Calculated properties

Within DFT (PBEsol), H6InRb3 [Fm-3m] is found to have a mean electron mass of 0.33 m_e. Within LMBJ, Mg3Cd3Se2Te4 [P3m1] is found to have a mean electron mass of 0.21 m_e. Ca5SeS3Te [Cm] was studied in rev-vdW-DF2 (remark: doubtful), where its mean electron mass equals 0.40 m_e. Within r2SCAN meta-GGA, Cl2IPZn3 [Pm] is found to have a mean electron mass of 0.27 m_e. BrCs2I3Pb [Immm] was studied in DFT (PBEsol), where its mean electron mass equals 0.20 m_e. Na2MgH4 [I4/mmm] was studied in DFT (PBEsol) (remark: doubtful), where its mean electron mass equals 0.57 m_e. CN4Sn2 [Aea2] was studied in r2SCAN+D3(BJ), where its mean electron mass equals 0.54 m_e. Bi2CaSrZn [Cmc2_1] was studied in r2SCAN meta-GGA, where its mean electron mass equals 0.07 m_e. Li2N9Na [C2/m] was studied in r2SCAN meta-GGA, where its mean electron mass equals 1.34 m_e. Within r2SCAN meta-GGA, Ga3AlP2Sb2 [Cmm2] (remark: doubtful) is found to have a mean electron mass of 0.17 m_e. In2N5Sc2Y [C2/m] was studied in r2SCAN meta-GGA, where its mean electron mass equals 0.52 m_e. Br6Cs2IrLi [P-3m1] was studied in HSE06 hybrid DFT, where its mean electron mass equals 1.11 m_e.